{"formula": "densified amorphous SiO2", "case": "one HF molecule, at one cell's bottleneck, in a ring of 10 Si and 10 O atoms, centred 1.78 Å from the nearest atom of the undisturbed glass, closest contact H to O 1.57 Å", "xc": "transition-state theory on r2SCAN+rVV10", "remark": "not checked against measurements; the glass is a bond-switching model; uncertain by an order of magnitude or more; a real film may be far more permeable", "base-10 logarithm of the gas permeability of that cell in mol/(m·s·Pa) at 200 °C in the dilute limit": -21.8, "base-10 logarithm of the gas permeability of that cell in mol/(m·s·Pa) at 400 °C in the dilute limit": -19.9, "base-10 logarithm of the gas permeability of that cell in mol/(m·s·Pa) at 900 °C in the dilute limit": -17.8}